{"formula": "oxygen interstitial close to the amorphous ZrO₂/amorphous Al₂O₃ interface", "case": "site in a-ZrO₂ at 5.3 Å from interface no. 1, coordinated by 3 Zr in the +2 state and by 3 Zr in the -2 state", "xc": "DFT-HSE06", "remark": "one site in one model; its depth differs with its charge; this method missed its lab check", "isotropic O-17 hyperfine coupling constant of the atom with the largest spin density, charge state +1 [MHz]": -55.6}
{"formula": "pristine (110) surface of rutile SnO₂", "case": "ordered monolayer of the phosphonic acid C6H7O3P (R-PO(OH)2 → RPO3H* + H*, R = phenyl, H* on a surface anion)", "xc": "BEEF-vdW on rev-vdW-DF2 geometries", "remark": "this kind of calculation missed its lab check; sensitive to the slab's thickness; at one density or more, not every molecule is bonded to the surface; at one density or more, protons moved, so the layer isn't quite the equation's product; at one density or more, a proton has passed between the heads, so the equation gives their average form", "most favourable monolayer density in terms of energy per molecule (of 2.33, 3.11 and 4.66) [molecules/nm²]": 2.33}